{"formula": "Mg2CuGaS4", "sg": "I-42m", "case": "Pt-on-Cu substitution, site fraction 1/5", "xc": "WC", "net spin moment of the cell [μB]": 1, "largest spin moment on one atom [μB]": 0.465}
{"formula": "FrY2F7", "sg": "Cmmm", "case": "S-on-F substitution (site 2 of 3), site fraction 1/21", "xc": "r²SCAN", "net spin moment of the cell [μB]": 1, "largest spin moment on one atom [μB]": 0.764}